Formula; Space group; Case; Functional; Remark; Result; expt.
Hf4Fe4Cu2Rh2AlIn3; Fmm2; under biaxial strain of +1% in the (001) plane; PBEsol; doubtful; largest on-site spin moment 1.192 Bohr magnetons; -
RhSeSO8; Cm; -; HSE06+D3(BJ); -; largest on-site spin moment 0.727 Bohr magnetons; -
Cs2MnF2I4; I4/mmm; -; HSE06; -; largest on-site spin moment 3.450 Bohr magnetons; -
Sr2La2CoW2O12; R-3m; -; r2SCAN; -; largest on-site spin moment 2.666 Bohr magnetons; -
HfZrMoTiO8; P222; ε = +1.6% along [010], all other strain components zero; r2SCAN; -; "largest on-site spin moment 1.194 Bohr magnetons; E_strain 2.911 meV atom⁻¹; σ (uniaxial, tension positive) 5.347 GPa"; -
CuFeCl3I; P1; -; LDA; not the ground state; largest on-site spin moment 3.519 Bohr magnetons; -
CsUAuSe3; Cmcm; -; HSE06; doubtful: the result may have an error that comes from the set-up or the analysis; largest on-site spin moment 1.951 Bohr magnetons; -
MnBr2; C2/m; -; LDA; -; largest on-site spin moment 4.690 Bohr magnetons; MnBr2 (trigonal, P-3m1): ordered moment 5 μB (for Mn, 1.35 K)
Hf2TiO5; Cmc21; at a pressure of 6 GPa; HSE06; -; largest on-site spin moment 1.360 Bohr magnetons; -
Ag2FeCuP2O8; P-4; +3% uniaxial strain along [001], other dimensions held; HSE06; doubtful: it relaxed to a cell whose proportions differ from the given one's by over 8%; "largest on-site spin moment 3.546 Bohr magnetons; E_strain 1.919 meV atom⁻¹; σ (uniaxial, tension positive) 1.433 GPa"; -
Mg2Sc3MnS8; R-3m; at a pressure of 2 GPa; HSE06; -; largest on-site spin moment 4.023 Bohr magnetons; -
TbOF; Cmme; -; r2SCAN-L; -; largest on-site spin moment 5.762 Bohr magnetons; -
Ca3CoO; Pm-3m; up-up-down spin configuration; PBEsol+SOC; -; "largest on-site spin moment 1.327 Bohr magnetons; maximum on-site orbital magnetic moment (absolute value) 0.189 Bohr magnetons; energy relative to the state initialized with parallel spins 39.03 meV per Co atom"; -
RbMnCl3; P4/mbm; parallel spin alignment; PBEsol; -; largest on-site spin moment 4.443 Bohr magnetons; RbMnCl3 (phase not stated): ordered moment 4.2 μB (for Mn, 4.2 K, from (102) magnetic line, neutron diffraction)
Mn2RuC6P6; P-31m; -; HSE12s; -; largest on-site spin moment 4.232 Bohr magnetons; -
Sr2UNiO6; Fm-3m; -; HSE12s; -; largest on-site spin moment 1.754 Bohr magnetons; -
PuI3; P63/m; -; r2SCAN; -; largest on-site spin moment 5.101 Bohr magnetons; -
H6VO3F3; R3m; at a pressure of 3 GPa; r2SCAN; -; largest on-site spin moment 1.541 Bohr magnetons; -
CsRb2IrO4; I-4m2; -; LAK; -; largest on-site spin moment 1.049 Bohr magnetons; -
MnS6F2; C2/m; -3.6% biaxial strain in the (010) plane; M11; -; largest on-site spin moment 4.777 Bohr magnetons; -
Mg4MnCd3S4Te4; Cm; -; PBEsol+SOC; -; "largest on-site spin moment 4.262 Bohr magnetons; maximum on-site orbital magnetic moment (absolute value) 0.020 Bohr magnetons"; -
NpBr4; I41/amd; (100)-plane biaxial strain: +2.25%, cell clamped out of plane; HSE06; -; largest on-site spin moment 3.193 Bohr magnetons; -
EuSrTi2O6; I-42m; at a pressure of 4 GPa; HSE06; -; largest on-site spin moment 6.615 Bohr magnetons; -
MgLa2MnO6; R-3; -; B3LYP; -; largest on-site spin moment 2.639 Bohr magnetons; -